compound, symmetry, case, method, remark, result
Ti2PtS6, C2/m, at 6 GPa, HSE06+D3(BJ), -, average volume per atom 16.7 Å³ per atom
AuCuAs2O2Se2, P-4m2, -, MACE-MPA-0 (machine-learned potential), -, formation energy per atom -0.25 eV per atom
MgMn2Cl6, C2/m, -, r2SCAN+rVV10, not the ground state, a-axis length 15.71 angstrom; unit-cell parameter b 3.653 angstrom; c-axis lattice parameter 7.191 angstrom; density 2.853 g cm⁻³; avg. NN distance rNN 2.515 angstrom; conventional unit cell angle β 101.9 °
Li2TeCl6, P-31m, +1.5% uniaxial strain along [1-100], HSE06+D3, -, average volume per atom 24.2 Å³ per atom